Simulation summary

Calculations on cubic Br6Cs2NaTi (Fm-3m) with PBEsol yield a bulk modulus K of 19 GPa. With PBEsol, we obtain for Se replacing I in rhombohedral Cs2I6ScTl (R-3) (1 in 18) a net magnetic moment of the simulation cell (spin only) of 1 Bohr magnetons and a max. atomic spin moment m_s of 0.293 Bohr magnetons. Calculations on Bi substituting for Cu in stannite Cu2CdSiTe4 (I-42m) (1 in 8) with r2SCAN yield a length of lattice vector a of 6.265 Å, a c of 12.01 Å, an average bond length at the dopant site (4 nearest neighbors) of 3.030 Å and a per-atom volume change ΔV/V_0 of 5.242 %. Calculations on orthorhombic Al2Fe3 (Fdd2) with PBEsol yield a longitudinal sound speed in the polycrystalline material of 5.777 km/s, a transverse acoustic velocity v_T in polycrystalline form of 2.410 km/s and a Debye temperature (elastic) of 353.7 K. Calculations on trigonal Ga3Ge2Y3Zn (P31m) with HSE06 yield a density of states N(E) averaged over approximately E_F ± 0.4 eV of 0.289 states/eV per atom. Calculations on orthorhombic AuMgO2 (Cmmm) with MS0 yield a ΔE_f of -1.50 eV atom⁻¹. Calculations on the neutral Zn vacancy (next to 4 Rh and 4 Zn) in orthorhombic Rh5Sr2Zn5 (Pmmm) (24-atom cell, from the pure elements) with PBEsol yield a defect formation enthalpy ΔH_f of 1.92 eV. Calculations on Cd replacing Sc in orthorhombic La2O7ScTa (Imma) (1 in 4) with r2SCAN yield a length of lattice vector a of 7.499 Å, a lattice parameter b of 7.625 Å, a c of 10.74 Å, an average bond length at the dopant site (6 nearest neighbors) of 2.247 Å and a per-atom volume change ΔV/V_0 of 0.966 %. Calculations on Ga replacing Ti in orthorhombic CaO4Ti2 (Cmcm) (1 in 12) with GAM yield an energy of substitution of 2.25 eV. Calculations on hexagonal AlCa3Na3P4 (P63mc) with RS-DDH yield a calculated largest energy gap near the Fermi level of 2.091 eV and a calculated HOMO-LUMO energy gap ΔE_HL of 2.091 eV. Calculations on a (110) slab of tetragonal molybdenum monophosphide (I41md) (4.5 Å film) with r2SCAN yield a vacuum work function of 4.96 eV. With r2SCAN, we obtain for In replacing Ge in tetragonal CuGeZr (I4/mmm) (1 in 10) a density of states N(E) averaged over approximately E_F ± 0.4 eV of 0.361 states/eV per atom.